Simulation summary

## ordered In0.4Ga0.4Al0.2As (space group Imm2), at the lattice parameters of In2Ga2AlSb5
r2SCAN meta-GGA results
remark: without LO-TO splitting
maximum zone-center phonon frequency (no LO-TO splitting): 264 1/cm

## LaGa6AlN8 (space group P-42m)
PET-OMAD-S (machine-learned potential) results
remark: without LO-TO splitting
maximum zone-center phonon frequency (no LO-TO splitting): 710 1/cm

## In5As3SO2 (space group Pmm2), ε_[100] = -1.6%, uniaxial
r2SCAN meta-GGA results
remark: without LO-TO splitting
maximum zone-center phonon frequency (no LO-TO splitting): 511 1/cm

## GeSb2S4 (space group R-3m)
rVV10 results
remark: without LO-TO splitting
maximum zone-center phonon frequency (no LO-TO splitting): 271 1/cm

## InAgSeTe (space group R-3m)
DFT (PBEsol) results
remark: without LO-TO splitting
maximum zone-center phonon frequency (no LO-TO splitting): 176 1/cm

## Ag2ZnTiTe4 (space group I-4)
DFT-LDA results
remark: without LO-TO splitting
maximum zone-center phonon frequency (no LO-TO splitting): 280 1/cm

## ordered Ir3Si0.5Ge0.5 (space group I-42m)
r2SCAN meta-GGA results
remark: without LO-TO splitting
maximum zone-center phonon frequency (no LO-TO splitting): 418 1/cm

## Heusler ScCo2Sn, at 10 GPa
HSE06 hybrid DFT results
remark: doubtful; without LO-TO splitting
maximum zone-center phonon frequency (no LO-TO splitting): 291 1/cm

## Eu2FeH6 (space group Fm-3m)
PBEsol+U results
remark: without LO-TO splitting
maximum zone-center phonon frequency (no LO-TO splitting): 1661 1/cm

## Ge3Sn3S4Se2 (space group P3m1)
PET-OMat-S (machine-learned potential) results
remark: without LO-TO splitting
maximum zone-center phonon frequency (no LO-TO splitting): 247 1/cm

## SnSi6C (space group P-42m)
DFT (PBEsol) results
remark: without LO-TO splitting
maximum zone-center phonon frequency (no LO-TO splitting): 572 1/cm

## YScIn2N4 (space group P4mm), +2% biaxial strain in (001), no Poisson relaxation
HSE06 hybrid DFT results
remark: without LO-TO splitting
maximum zone-center phonon frequency (no LO-TO splitting): 628 1/cm